DFT results

Task: estimate the PBEsol on HSE06 geometries result for the (Hf_{Al}–Hf_{Al}) defect complex in alpha-aluminum(III) oxide (No. 167) (charge 0, spin 1, about Ci symmetry, nucleus: Al with 6 O at 1.77 to 2.03 Å, 3.32 Å from the atom with the most spin, mean of 2 alike) (remark: the ground state is unsure).
Answer: aluminum-27 nuclear quadrupole coupling eQV_zz/h -7.65 MHz and site spin magnetisation (Voronoi-cell integration) 0.006 electrons

Task: estimate the PBEsol on HSE06 geometries result for the (Hf_{Al}–V_{Al}) defect complex in wurtzite aluminium nitride (charge 0, spin 1, about Cs symmetry, nucleus: Al with 4 N at 1.87 to 1.89 Å, 1.89 Å from the atom with the most spin, mean of 2 alike).
Answer: aluminum-27 nuclear quadrupole coupling eQV_zz/h 3.51 MHz and site spin magnetisation (Voronoi-cell integration) 0.004 electrons